First-principles data

compound  symmetry  system  functional  remark  ordinary Hall effect (OHE) coefficient averaged over orientations at 295 K (weak field, negative for electrons) [×10⁻¹⁰ m³/C]
monoclinic S3 Ta1  No. 12  structure optimized with r2SCAN, axes chosen so that a > c > b  HSE06 + Boltzmann transport with a constant relaxation time  the same calculation in r2SCAN missed its lab check on Hall coefficients for a constant mean free path; without dispersion, so weakly bound layers or chains may lie too far apart; the mean Hall coefficient's sign depends on the scattering that is assumed; may not be converged; so anisotropic that a polycrystal's value can lie far from the mean; numerically unsure, as it hardly conducts in one direction  4.67